1. a-Al$_{2}$O$_{3}$ with a surface OH coverage of 7.2 per nm², reaction InMe3 → InC2H6* + CH3* (InMe3 = trimethylindium), 1.11 nm² cell, gas at 10 Pa: transition-state theory on HSE06-D3(BJ)//r2SCAN+rVV10 (remark: r2SCAN+rVV10 missed its lab check on sticking probabilities; includes a surface proton's move; one patch of a glass that a learned potential made; the slab has a lower form) log10 of the first-order rate constant for reaction of the adsorbed species, in s⁻¹, at 250 °C 8.0